Task: estimate the PBE+D3 result for a neutral In-on-Se antisite (site 1 of 3) in In3GaSe3S (space group P3m1) (32-atom cell, from the pure elements) (remark: doubtful: it includes the strain energy of another functional's geometry).
Answer: E_form 2.5 eV

Task: estimate the hybrid DFT (HSE06) result for a 2D sheet of Hf3GeSe6S2.
Answer: calculated band gap Eg 0.0 eV

Task: estimate the PBEsol+D3 result for CuBiSCl2(1 0 0) (space group Cmcm) (film 4.0 angstroms in thickness) (remark: doubtful: it includes the strain energy of another functional's geometry).
Answer: surface energy σ 0.5 J/m^2

As measured, InP (F-43m) has a surface energy of 0.86 J/m² ((110) face, fracture surface energy).
Q: What does DFT (PBE) give for rock-salt InP(0 0 1) (space group Fm-3m) (film 13.8 angstroms in thickness)?
A: The surface energy σ is 0.4 J/m^2.

Q: What does DFT (r2SCAN) give for Te substituting for As in B2NAs (space group P-4m2) (1 in 8) (remark: doubtful: it includes the strain energy of another functional's geometry)?
A: The substitution energy is 4.1 eV.

Task: estimate the PET-OMat-S (machine-learned potential) result for Pd2Ni3(1 0 0) (space group C2/m) (film 3.7 angstroms in thickness).
Answer: surface energy σ 1.9 J/m^2

Q: What does DFT (r2SCAN) give for P_{N} (site 3 of 4) in AlInN2 (space group Cm) (substitution level 1/16)?
A: The substitution energy is 2.2 eV.

Q: What does vdW-DF give for CaPd2As2(1 0 0) (space group I4/mmm) (film 6.4 angstroms in thickness)?
A: The WF is 3.9 eV.

Task: estimate the optB86b-vdW result for a 2D sheet of W2MoS3Se3 (space group Cm) (2L) (remark: doubtful).
Answer: VBM depth below vacuum 5.0 eV

Task: estimate the DFT (PBEsol) result for Bi_{Hf} (5-fold site) in Hf4N3 (space group I4/mmm) (dopant: Bi, 5%).
Answer: a-axis length 4.536 Å, c lattice constant 9.007 Å, average distance from the impurity site to the 5 nearest atoms 2.610 Å and relative change in volume per atom 2.373 %

Task: estimate the DFT (LDA) result for Hf_{V} (5-fold site) in NaV3O8 (space group P21/m) (dopant: Hf, 16.7%) (remark: doubtful: the moment doesn't fit the electron count, so bands are partly filled on this k-mesh).
Answer: total spin magnetic moment of the cell 0.502 μ_B and highest spin magnetic moment among all atomic sites 0.267 μ_B

Task: estimate the DFT (PBE) result for rock-salt RbBr(1 1 0) (film 14.5 angstroms in thickness) (remark: doubtful: it includes the strain energy of another functional's geometry).
Answer: surface energy σ 0.2 J/m^2